r2SCAN meta-GGA run on W4Ir5Ga (space group No. 123) finished: W 5d projected DOS at the Fermi level (states/eV per W atom) = 0.47, Ir 5d projected DOS at the Fermi level (states/eV per Ir atom) = 0.25, Ga 4s projected DOS at the Fermi level (states/eV per Ga atom) = 0.012, Ga 4p projected DOS at the Fermi level (states/eV per Ga atom) = 0.099
r2SCAN meta-GGA run on SrNi2In9 (space group P6/mmm) finished: abs. cross section per particle volume (small sphere in water, 400–700 nm) = 12 μm²/μm³, abs. cross section per particle volume (small sphere in water, 700–1350 nm) = 3.0 μm²/μm³
r2SCAN meta-GGA run on Mg2SiO4 (space group Fddd) finished: formation energy per atom = -2.98 eV/atom [experimental value: Mg2SiO4 (Pnma): formation enthalpy = -2174 kJ/mol (298 K)]
r2SCAN meta-GGA run on Sc3Ni3Si (space group No. 12) finished: density of states at the Fermi energy = 0.70 per eV per atom
r2SCAN meta-GGA run on Y6Mg2C (space group No. 12) finished: real part of the dielectric function at 633 nm = -0.67, ε2 at 633 nm = 13
r2SCAN meta-GGA run on Sc5Ga3Al (space group P63/mcm) finished: Al 3p electron count per atom (filled states) = 2.1, occupied Al 3p band centre relative to EF = -2.98 eV
r2SCAN meta-GGA run on YCuSe2 (space group No. 10) finished: single-crystal elastic constant C44 = 39.1 GPa, single-crystal elastic constant C55 = 18.4 GPa, single-crystal elastic constant C66 = 24.2 GPa, single-crystal elastic constant C15 = 6.3 GPa, single-crystal elastic constant C25 = 8.0 GPa, single-crystal elastic constant C35 = -2.9 GPa
r2SCAN+U run on Tl2FeIrO6 (space group No. 148) finished: magnitude of the Fe spin magnetic moment with spin-orbit coupling = 3.96 μ_B
r2SCAN+rVV10 run on CaSe (space group P63/mmc) finished: density-of-states mass of conduction electrons = 1.3 mₑ, effective DOS Nc (T = 300 K) = 3.6e+19 cm⁻³, spacing of the two lowest CBs = 1.36 eV, mh = 0.66 mₑ, mdh* = 1.0 mₑ, valence band effective density of states Nv at 300 K = 2.6e+19 cm⁻³
r2SCAN+U shifted to the HSE06 gap run on SrGdCrO4 (space group No. 107) finished: ordinary-ray index of refraction at a wavelength of 589 nm = 2.09, refractive index at 589 nm for light polarized along c = 2.14
r2SCAN meta-GGA run on Fe2Cu2Al3 (space group Cmmm) finished: resistivity × MFP, worst axis = 27.9 ×10⁻¹⁶ Ω m²
r2SCAN meta-GGA run on Fe2PtCu (space group No. 65) finished: formation energy per atom = -0.13 eV/atom
HSE06 hybrid DFT run on KH2SI (space group No. 51) finished: theoretical minimum direct energy gap = 4.98 eV, theoretical band gap including spin-orbit coupling = 4.71 eV, theoretical direct gap Eg,dir with spin-orbit coupling included = 4.71 eV
r2SCAN+rVV10 run on BaTe (space group No. 194) finished: me* = 0.52 mₑ
r2SCAN meta-GGA run on CeAm5N6 (space group C2/m) finished: volume = 15.8 Å³/atom
r2SCAN meta-GGA run on Ru5Pt (space group No. 189) finished: L* value = 88, CIE a* = 1, yellowness (b*) = 0.00, C* = 1